First-principles data

formula; space group; method; average volume per atom [Å3/atom]
monoclinic Ti2Nb2C3; #12; r2SCAN meta-GGA; 12.1